- Nb4Mn2Ge [Cmmm, orthorhombic], start: r²SCAN: G0W0@r²SCAN G0W0 quasiparticle weight at the Fermi level (r2SCAN starting point) 0.67, G0W0 band narrowing at the Fermi level (r2SCAN starting point) 0.00 %, width of the occupied bands in r²SCAN-based single-shot GW 6.40 eV
- Li4Fe3CoAs4 [P-42m], start: r²SCAN: G0W0@r²SCAN G0W0 quasiparticle weight at the Fermi level (r2SCAN starting point) 0.59, G0W0 band narrowing at the Fermi level (r2SCAN starting point) 6 %, width of the occupied bands in r²SCAN-based single-shot GW 6.43 eV
- CaNi2H2 [I4/mmm, tetragonal], start: r²SCAN: G0W0@r²SCAN G0W0 quasiparticle weight at the Fermi level (r2SCAN starting point) 0.57, G0W0 band narrowing at the Fermi level (r2SCAN starting point) 23 %, width of the occupied bands in r²SCAN-based single-shot GW 10.27 eV